Compound & Symmetry & Method & Result \\
\hline
ZrTi4Mn5 & P4/mmm, #123 & r2SCAN & 450 nm reflectance 45 %; 550 nm reflectance 43 %; 633 nm reflectance 46 %; 650 nm reflectance 47 % \\
Cs2Au2ThSe4 & C2/m, #12 & HSE06 & theoretical bandgap energy 1.6 eV \\
Ta4AuSiC2 & P-6m2, #187 & r2SCAN & 450 nm reflectance 48 %; 550 nm reflectance 52 %; 633 nm reflectance 54 %; 650 nm reflectance 56 % \\
YRhZnGe2 & I-4m2, #119 & r2SCAN & shortest Ge–Ge bond length 2.46 Å; NN Rh–Ge separation 2.49 Å; NN Zn–Ge separation 2.49 Å; NN Y–Ge separation 3.10 Å \\
CsNpVCl6 & P312, #149 & r2SCAN+U & opposite-spin valence band edge below the VBM 2.50 eV; absolute difference between majority- and minority-spin CBM energies 0.77 eV \\
Zn2GaAl3 & P6_3/mmc, #194 & r2SCAN & mean Bader effective charge QB of Zn -0.44 e; mean Bader effective charge QB of Ga -0.45 e; mean Bader effective charge QB of Al 0.44 e \\
Sc2Co3Ga & R-3m, #166 & r2SCAN & volume per atom 15 Å³ per atom \\
LiMgGa2Br5 & Cmc2_1, #36 & r2SCAN+rVV10 & electron band mass 0.71 m0 \\
NpO2Br2 & I4/mmm, #139 & r2SCAN+rVV10 & average atomic basin volume of neptunium from Bader analysis 15.3 Å^3; average atomic basin volume of oxygen from Bader analysis 15.9 Å^3; average atomic basin volume of bromine from Bader analysis 39.0 Å^3 \\
TaNi2Te2Se & P2_1/m, #11 & r2SCAN+rVV10 & number of 5p electrons per tellurium atom in filled states 4.2; Te 5p-band center vs. EF (occupied states) -3.47 eV; number of 4p electrons per selenium atom in filled states 4.4; Se 4p-band center vs. EF (occupied states) -3.97 eV \\
BaAlRuO6 & P312, #149 & r2SCAN & number of 5p electrons per barium atom in filled states 5.9; centre of gravity of the occupied Ba 5p states with respect to the top of the valence band -10.69 eV; number of 3p electrons per aluminum atom in filled states 0.6; centre of gravity of the occupied Al 3p states with respect to the top of the valence band -4.25 eV; number of 4d electrons per ruthenium atom in filled states 5.3; centre of gravity of the occupied Ru 4d states with respect to the top of the valence band -5.37 eV \\
ZnInF4 & P1, #1 & r2SCAN shifted to the HSE06 gap & direct optical absorption onset E_onset at 1 μm⁻¹ 4.00 eV; theoretical onset–gap separation (E_onset − E_gap) 0.29 eV; direct optical absorption onset E_onset at 10 μm⁻¹ 4.04 eV; direct-transition absorption coefficient α(589 nm) 0.00 per μm; ideal solar cell efficiency η (thickness L = 0.5 μm, direct absorption) 0.0 % \\